Calculated properties

GaN, Fe<sub>Ga</sub>–P<sub>N</sub> center, charge +1, C3v symmetry by PBEsol at r²SCAN's lattice → bond length P-Fe (at the defect) 2.122 Å